At the DFT (r2SCAN) level, HfZr2In3 [Cmmm, #65] shows a Hf-site Vzz of 14.8 ×10²¹ V/m², an EFG asymmetry parameter η at the Hf site of 0.09, an abs(CQ) for Hf of 1203 MHz, a highest pure quadrupole resonance frequency of hafnium of 258 MHz, a Zr-site Vzz of 5.42 ×10²¹ V/m² and an EFG asymmetry parameter η at the Zr site of 0.06.

According to DFT (r2SCAN), MgNiIn [P21/m, #11] has a Mg-site Vzz of 2.36 ×10²¹ V/m², an EFG asymmetry parameter η at the Mg site of 0.63, an abs(CQ) for Mg of 11.4 MHz, a highest pure quadrupole resonance frequency of magnesium of 3.20 MHz, a Ni-site Vzz of 1.87 ×10²¹ V/m² and an EFG asymmetry parameter η at the Ni site of 0.61.